Calculated properties

## methylated amorphous SiO₂ with 2.8 Si-CH₃/nm² and 1.4 OH/nm² (model of SiOCH), reaction OH* + BuNH2 → C4H10N* + H2O (BuNH2 = butylamine), 1.45 nm² supercell
HSE06-D3(BJ)//r2SCAN+rVV10 results
remark: not checked against measurements; one patch of a glass that a learned potential made; the slab may have a lower form
reaction energy with the products still adsorbed, referenced to the separated reactants: -0.33 eV
overall energy change of reaction from isolated reactants to isolated products: 0.08 eV
byproduct desorption energy, E_des: 0.41 eV

## gaseous N,N'-dimethyl-2,4-pentanediimine (enamine) (Hnacnac), C atom (bonded to N and 2 C; C-N 1.34 Å, C-C 1.38 to 1.50 Å), free molecule
RPBE ΔSCF on r2SCAN+rVV10 geometries results
C 1s binding energy (referenced to the vacuum level, calibrated to one measured line): 290.86 eV
ΔEB(C 1s) relative to C bound to 4 H in CH₄(g): 0.02 eV

## a-InGaZnO₄ (6.9 OH/nm²), surface Ga atom (bonded to 3 O, and to C of the adsorbate; 1.9 Å below the adsorbate-free surface's top heavy atom) beside reacted AlMe3 (split into C2H6Al (on O) and CH3 (on Ga)), adsorption density 0.86 nm⁻²
r2SCAN ΔSCF on r2SCAN+rVV10 geometries results
remark: its lab check passed, but had no case like this; one small patch, and a learned potential made the glass; the surface is metastable, as it has a lower form; its calibration, in a metal, may not carry over; other products may be lower
Ga 2p3/2 core ionization energy (relative to the vacuum level of the surface with no adsorbate, calibrated using one experimental peak): 1121.61 eV

## bare C54-TiSi₂(001) slab, tetrakis(dimethylamido)hafnium adsorbed on a full inhibitor layer of butylphosphonic acid (bound by BuPO3H2 → PC4H10O3* + H*; 3.8 per nm²), less one molecule per cell,, 1.57 nm² supercell
rev-vdW-DF2//r2SCAN+rVV10 results
remark: not checked against measurements; the slab has a lower form
molecular adsorption energy, E(surface + molecule) − E(surface) − E(molecule): -0.82 eV

## gaseous Cr(CO)5, name: pentacarbonylchromium
r2SCAN-D4//ωB97X-D3(BJ) results
remark: not checked against measurements
EA (adiabatic): 2.42 eV
vertical electron detachment energy of the anion: 2.58 eV

## rhombohedral Sb2Te3 in R-3m, Ge on Sb's site
r2SCAN+rVV10 results
net atomic charge of Ge from Bader analysis, defect charge state -1: 0.42 e

## In₂O₃ in the amorphous phase, O atom (bonded to 3 In; 2.94 Å from the defect) at interstitial H (charge -1; as H on metal; nearest metals In at 1.7 Å, In at 2.0 Å, In at 3.0 Å, In at 3.1 Å and In at 3.1 Å)
HSE06 on r2SCAN geometries results
remark: such values missed their lab check; a learned potential made the glass; usually not the lowest form at this charge; includes a lasting rearrangement of the glass
¹⁷O quadrupole coupling C_Q (eQV_zz/h): 5.93 MHz

## β-Ga2O3 in C2/m, interstitial C, in its lowest form at each charge
DD-r2SCAN results
remark: not checked against measurements
relaxation volume of the defect with charge +2, electron chemical potential at the VBM: 11.1 Å^3
trace of the relaxation volume tensor for q = +2, EF at the CBM: 25.4 Å^3
dE_f/dε_∥ ((001) biaxial strain, tension positive, charge state +2, EF = E_VBM): 27 meV/%
rate of change of formation energy with axial tensile strain, stress applied along [100] only, charge +2, electron chemical potential at the valence band maximum: 73 meV/%

## Ge + Rh system (two neutral atoms in free space), energetically most favorable electronic state identified
scalar-relativistic r2SCAN results
E_HOMO at R = 0.7 Å: -3.65 eV
E_HOMO at R = 0.8 Å: -4.13 eV
E_HOMO at R = 0.9 Å: -4.75 eV
E_HOMO at R = 1 Å: -4.64 eV
E_HOMO at R = 1.1 Å: -3.59 eV
E_HOMO at R = 1.2 Å: -3.72 eV

## initially bare Si(100), with buckled dimers (p(2×2)), after adsorbing 5.1 HBr per nm², 1.18 nm² cell
r2SCAN+rVV10 results
remark: a rebuilt layer, which a real surface needn't reach; this method missed its lab check on level shifts
energy of the slab's highest occupied electronic state, with the vacuum level at zero: -5.89 eV
E_CBM − E_vac of the slab: -4.47 eV

## surface reaction MoCl₅(ads) + Al(ads) → MoCl₄(ads) + AlCl(ads) on Mo(110)
optB88-vdW//rev-vdW-DF2 results
remark: this method puts whole depositions too far uphill
ΔE_rxn (species adsorbed separately): -1.11 eV

## bcc Mo(110) / AlAu2-terminated P21/m AuAl(101) junction, layers listed bottom to top, 13:3 commensurate supercell, up to 1.7% strain, close-packed directions misaligned by 6° between successive crystals
LAK + Landauer transport results
remark: the same calculation in r2SCAN missed its lab check on sharp joins of pure metals; an idealized interface; a lower structure may exist
specific resistance (resistance × area): 2.44 fΩ m²
1 − T̄ for electrons incident from the lower Mo (T̄ = mean transmission probability): 75.6 %
R̄ for electrons incident from the upper AuAl: 56.1 %
Landauer–Büttiker conductance per unit area: 0.2696 ×10¹⁵ S/m²

## the reaction Ru(cyclo[C(CH2CH3)CCHCHCH])(dmpd)* → Ru(dmpd)* + cyclo[C(CH2CH3)CCHCHCH]* on Ru(10-15), dmpd: 2,4-dimethylpentadienyl
RPBE//rev-vdW-DF2 results
barrier height from the adsorbed reactant to the transition state: 0.44 eV

## monoclinic HZO in Pc, Si-on-Hf substitution, polar orthorhombic phase, Hf and Zr in alternate (001) planes, charge -1, spin 1/2, about C1 symmetry, nucleus: O with 2 Zr at 2.08 to 2.13 Å and 1 Hf at 2.15 Å, 2.64 Å from the atom with the most spin
r2SCAN on HSE06 geometries results
remark: in a test radical the isotropic part was over 25% off the all-electron value
isotropic part of the ¹⁷O hyperfine tensor: -47.4 MHz
axial component of the ¹⁷O hyperfine tensor, (A∥ − A_iso)/2: -4.10 MHz

## Ti single atom on free-standing 1L 1H-MoS₂ with three S column vacancies about one ring
HSE06+rVV10 on r2SCAN+rVV10 geometries results
remark: the same calculation in r2SCAN+rVV10 missed its lab check
Eb at the lowest-energy site, relative to the free atom (positive = bound): 5.60 eV
transition-state energy for penetration relative to the free atom: -3.86 eV
energy relative to an adatom on the pristine sheet at its deepest site: -3.38 eV
transition-state energy of through-layer migration, adatom on the pristine layer as reference: -1.64 eV

## ion-pair dissociation of gaseous Cu(PH₃) into Cu⁻ and PH₃⁺ by electron impact
PBE0-D3(BJ)//ωB97X-D3(BJ) results
remark: not checked against measurements
thermochemical threshold Eth(0 K): 9.12 eV